## PbSiPSb (R3m)
LAK results
theoretical band gap Eg: 0.86 eV

## HfSi3O8 (P2/m)
PBE results
theoretical band gap Eg: 1.64 eV

## Al2MnMoHf2 (Amm2)
PBE results
maximum distance from Mo to its first-shell neighbors: 3.055 Å

## InBSb2 (R3m)
LAK results
remark: doubtful
average Fermi velocity: 4.233 10⁵ m/s